When molybdenum phosphide (MoP) [P-6m2] (+2.4% [1-100] uniaxial strain, lateral dimensions fixed) is calculated with DFT-PBEsol, the electronic density of states near the Fermi level (within about 0.2 eV) is 0.417 states/eV per atom, the mean Fermi velocity ⟨vF⟩ is 5.910 10⁵ m/s, the strain-induced change in total energy is 8.527 meV atom⁻¹ and the axial stress under uniaxial loading (tensile positive) is 8.167 GPa. When RhHfLiGe [F-43m] is calculated with MS1 (remark: doubtful), the directionally averaged hole effective mass (harmonic mean) is 0.827 m_e.